DFT results

formula; symmetry; case; method; remark; isotropic part of the zinc-67 hyperfine coupling [MHz]; axial hyperfine parameter b(⁶⁷Zn) (where A∥ = a + 2b) [MHz]
alpha-Al2O3; R-3c; Zn_Al–H_i center, charge +2, spin 1, about C1 symmetry, nucleus: Zn with 3 O at 1.86 to 1.89 Å, part of the defect, 3.12 Å from the atom with the most spin; PBEsol on HSE06 geometries; the isotropic part lacks core polarization; 0.23; -0.14